According to r²SCAN molecular dynamics, the recoil ejection of F from the surface of clean Al(110) + 13.3 F/nm² (outward normal impulse on an outermost fluorine atom bound to 1 surface aluminum atom, 0.90 nm² simulation cell at 0 K) (remark: not checked against measurements) has an outward kinetic energy left to the F once it has escaped (estimated after a recoil of 9.392 eV) of 0.61 eV and an outward kinetic energy left to the F once it has escaped (estimated after a recoil of 10.14 eV) of 1.31 eV.